## orthorhombic AlGaSbAs (space group Pmm2)
r2SCAN+D3(BJ) results
remark: doubtful: it includes the strain energy of another functional's geometry
energy of mixing from Al2SbAs and Ga2SbAs in the P-4m2 structure: 2.595 meV/atom